Calculated properties

r2SCAN+rVV10 with HSE06 band edges run on bcc K(110) on cubic Dy2O3(110) (remark: this method failed a lab check: a barrier's change between two metals on one substrate; 4f levels left out) finished: Schottky barrier to the conduction band = 1.20 eV, Schottky barrier to the valence band = 4.29 eV
r2SCAN run on W3Cd/SiO2 (remark: a learned potential made the glass) finished: EWF = 3.899 eV, vacuum work function of the electrode cleaved from the insulator = 3.962 eV, work per unit area to separate the interface without relaxation = 0.875 J/m^2
r2SCAN+rVV10 run on cubic LaRu2(100)/orthorhombic BaTiO3(100) interface (remark: this method failed a lab check: work of separation) finished: W_sep = 2.52 J/m^2
r2SCAN with hybrid band edges run on amorphous Be0.9Mg0.1O1 on GaN (remark: a learned potential made the glass; this method failed a lab check: barrier for electrons) finished: CBO (Be0.9Mg0.1O1 relative to GaN) = 3.015 eV
r2SCAN run on Gd3Si5 on a Si(111) substrate, with interfacial Sc finished: interfacial energy σ = -0.32 J/m^2
r2SCAN+rVV10 run on Fe(110)/Si2N2O(010) (sinoite type) interface finished: interface distance d_int = 1.68 Å
HSE06 with r2SCAN's spin-orbit shift run on PdSe2/WSe2 heterobilayer finished: calculated bandgap of WSe2 = 1.720 eV, calculated bandgap of PdSe2 = 2.252 eV
r2SCAN+rVV10 run on tetragonal Hf3Ge(100)/tetragonal WO3(001) interface finished: shortest interfacial contact distance = 2.07 Å, interfacial dipole shift = -2.45 eV
dielectric-dependent PBE0 run on GexSi1−xO2 (x = 0.7)/WS2 monolayer interface (remark: a learned potential made the glass; this method failed its lab check) finished: calculated band-gap energy of the gate insulator = 7.447 eV
r2SCAN run on TaSi2 on Si(001), with segregated Ca finished: interfacial energy σ = 1.36 J/m^2
r2SCAN run on V3Ir on a ZnO(000-1) substrate finished: interfacial energy σ = -0.37 J/m^2
r2SCAN with HSE06 band edges run on YGa2 on CdS(000-1) (remark: this method failed its lab check) finished: Schottky barrier to the conduction band = -0.24 eV, Schottky barrier to the valence band = 2.40 eV